Li7BiO6 (R3), N substituting for O (5-fold site), 1 in 12
functional: PBEsol
net spin magnetic moment per cell: 1 Bohr magnetons
maximum local spin moment: 0.616 Bohr magnetons

BaSi6N8 (Imm2), S substituting for N (site 3 of 3), 1 in 16
functional: LAK
net spin magnetic moment per cell: 1.001 Bohr magnetons
maximum local spin moment: 0.026 Bohr magnetons

Ge7Si5 (P3m1), neutral Ge vacancy (site 4 of 7), 48-atom cell
functional: r2SCAN
remark: doubtful: the moment doesn't fit the electron count, so bands are partly filled on this k-mesh
net spin magnetic moment per cell: 0.667 Bohr magnetons
maximum local spin moment: 0.172 Bohr magnetons

CdCl2-type nickel iodide (R-3m, rhombohedral), V(I)⁰ center, supercell of 24 atoms
functional: rev-vdW-DF2
net spin magnetic moment per cell: 1.038 Bohr magnetons
maximum local spin moment: 1.161 Bohr magnetons

Ge2N2O (Cmc2_1, orthorhombic), H(O) center, 25% H-doped
functional: r2SCAN
net spin magnetic moment per cell: 1 Bohr magnetons
maximum local spin moment: 0.194 Bohr magnetons

scandium aluminum nitride Sc2AlN3 (P2_1/m, monoclinic), Zn(Al) center, sublattice concentration 1/4
functional: PBE
remark: doubtful
net spin magnetic moment per cell: 0.000 Bohr magnetons
maximum local spin moment: 0.000 Bohr magnetons

strontium tin sulfide SrSnS3 (Pnma, orthorhombic), Bi(Sn) center, sublattice concentration 1/8
functional: PBE
remark: doubtful
net spin magnetic moment per cell: 0.332 Bohr magnetons
maximum local spin moment: 0.047 Bohr magnetons

scandium zinc indium oxide ScZnInO4 (R3m, rhombohedral), Zn(In)⁰ center, supercell of 28 atoms
functional: AM05
net spin magnetic moment per cell: 0.948 Bohr magnetons
maximum local spin moment: 0.123 Bohr magnetons